Computed values

Compound, Space group, Case, Functional, Remark, Result
Hf1 Mo1 N5 Nb2 Zr1, Imm2, -, SevenNet-l3i5 (machine-learned potential), -, wavenumber of the lowest-lying optical phonon at the Brillouin zone centre (negative if imaginary) -89.98 cm-1
Cl2 Y1 Zr1, -, "sheet, +2.4% in-plane biaxial strain", r2SCAN, -, wavenumber of the lowest-lying optical phonon at the Brillouin zone centre (negative if imaginary) 77.41 cm-1
Al1 Ga1 Sb2, P4̄m2, P = 4 GPa, PBEsol+D3(BJ), -, wavenumber of the lowest-lying optical phonon at the Brillouin zone centre (negative if imaginary) 39.23 cm-1
Al1 B1 N2, P4̄m2, "biaxial ε_∥ = +2%, (110) plane", PBEsol, -, "wavenumber of the lowest-lying optical phonon at the Brillouin zone centre (negative if imaginary) 408.1 cm-1; ε_∞ (isotropic average) 4.924; n_avg (long-wavelength limit, mean over directions) 2.219"
Li2SbNbS6, R3, -, SevenNet-l3i5 (machine-learned potential), -, wavenumber of the lowest-lying optical phonon at the Brillouin zone centre (negative if imaginary) 70.04 cm-1
Nb1 O4 Ti1, P4̄2₁m, -, MACE-MPA-0 (machine-learned potential), -, wavenumber of the lowest-lying optical phonon at the Brillouin zone centre (negative if imaginary) 89.54 cm-1
N2 Sn1 Zn1, Ima2, -, PET-MAD-S 1.6 (machine-learned potential), -, wavenumber of the lowest-lying optical phonon at the Brillouin zone centre (negative if imaginary) -132.6 cm-1
Ga1 Sb1 Se1 Te2, R3m, -, LDA, -, wavenumber of the lowest-lying optical phonon at the Brillouin zone centre (negative if imaginary) 35.21 cm-1
Nb1 O4 W1, Cmmm, -, MACE-MPA-0 (machine-learned potential), doubtful: it relaxed to a cell whose proportions differ from the given one's by over 8%, wavenumber of the lowest-lying optical phonon at the Brillouin zone centre (negative if imaginary) -74.03 cm-1
LiCrRu2, Fm-3m, +1% biaxial strain in the (001) plane, PET-MAD-S 1.6 (machine-learned potential), -, wavenumber of the lowest-lying optical phonon at the Brillouin zone centre (negative if imaginary) 143.7 cm-1
IrO2, P42/mnm, -0.75% biaxial strain in the (001) plane, MACE-MPA-0 (machine-learned potential), -, wavenumber of the lowest-lying optical phonon at the Brillouin zone centre (negative if imaginary) 130.5 cm-1
Ge1 O4 Sn1, Cmmm, -, CHGNet 0.3.0 (machine-learned potential), -, wavenumber of the lowest-lying optical phonon at the Brillouin zone centre (negative if imaginary) 97.48 cm-1